Calculated properties

Task: estimate the WC result for Y4TaSbNb2O16 (space group C2, No. 5) (remark: doubtful: it includes the strain energy of another functional's geometry).
Answer: enthalpy of formation -3.06 eV per atom